DFT results

GeSb2Se2Te2, 2D sheet
functional: PBE
remark: doubtful
conduction band minimum below the vacuum level: 4.0 eV

TiBr3, 2D sheet, uniaxially strained by +1.5% along a shortest lattice vector
functional: r2SCAN
conduction band minimum below the vacuum level: 5.1 eV

InS, sheet
functional: SCAN
conduction band minimum below the vacuum level: 4.4 eV

BiSbSTe2, 2D sheet
functional: PBEsol
remark: doubtful
conduction band minimum below the vacuum level: 4.4 eV

WSeTe, sheet
functional: PBE
remark: doubtful
conduction band minimum below the vacuum level: 3.9 eV

InTe, 2D sheet
functional: PBEsol+D3(BJ)
conduction band minimum below the vacuum level: 3.7 eV

ordered InSe0.5S0.5, 2D sheet, under an in-plane biaxial strain of +1.2%
functional: HSE06
remark: doubtful
conduction band minimum below the vacuum level: 4.2 eV

ordered SnS0.5Se0.5, 2D sheet
functional: MS2
conduction band minimum below the vacuum level: 3.3 eV

YCl3, 2D sheet
functional: PBE
conduction band minimum below the vacuum level: 3.3 eV

AsSbSeTe2, sheet, +1.5% biaxial strain in its plane
functional: PBE
conduction band minimum below the vacuum level: 4.5 eV

BiSb3Se4Te2, 2D sheet, under an in-plane biaxial strain of -1.6%
functional: HSE06@PBE
conduction band minimum below the vacuum level: 4.4 eV

TlGaTe2, 2D sheet
functional: r2SCAN
remark: doubtful
conduction band minimum below the vacuum level: 3.9 eV

Al6TeSe3S2, 2D sheet, in the Ga6TeSe3S2 lattice
functional: r2SCAN
remark: doubtful
conduction band minimum below the vacuum level: 3.8 eV

SnPtSe4, 2D sheet, +2.4% in-plane uniaxial strain perpendicular to the shortest lattice vector
functional: LDA
conduction band minimum below the vacuum level: 4.8 eV

Sb2Se3, 2D sheet, in the Sb2S3 lattice
functional: HSE03
conduction band minimum below the vacuum level: 4.0 eV

Bi2Se2Te, sheet, +0.75% biaxial strain in its plane
functional: HSE06@PBE
conduction band minimum below the vacuum level: 4.8 eV

BiSb3S3Te3, 2D sheet, under an in-plane biaxial strain of +1.5%
functional: PBE
remark: doubtful
conduction band minimum below the vacuum level: 4.4 eV

InGaSeTe, 2D sheet, under an in-plane biaxial strain of -1.2%
functional: SCAN
remark: doubtful
conduction band minimum below the vacuum level: 4.2 eV

AgP2BiS6, 2D sheet
functional: HSE06+D3(BJ)
remark: doubtful
conduction band minimum below the vacuum level: 4.0 eV

Sb2SeTe2, sheet
functional: HSE06@PBE
remark: doubtful
conduction band minimum below the vacuum level: 3.8 eV

ZrS2, 2D sheet, under an in-plane biaxial strain of +0.75%
functional: LDA
conduction band minimum below the vacuum level: 5.5 eV

PbO, 2D sheet
functional: LDA
conduction band minimum below the vacuum level: 2.4 eV

ordered GeS0.5Se0.5, 2D sheet, under an in-plane biaxial strain of +2.4%
functional: HSE06@PBE
conduction band minimum below the vacuum level: 3.3 eV

SiGeS2Se2, 2D sheet
functional: PBE
conduction band minimum below the vacuum level: 5.8 eV